A substitutional germanium atom in a sheet of phosphorus (P) (1 in 32) was studied in DFT-PBEsol, where its EA equals 5.28 eV.

An isolated sheet of WMoSe4 [Pmma, orthorhombic] (1 layer) was studied in PBE0@PBE, where its EA equals 2.98 eV.

Within HSEsol, the Mg3ZnO4(110) surface [P4/mmm, tetragonal] (8.5 Å film) is found to have an EA of 1.78 eV.

An isolated sheet of Al5InSe4S2 was studied in SCAN (remark: doubtful), where its EA equals 3.61 eV.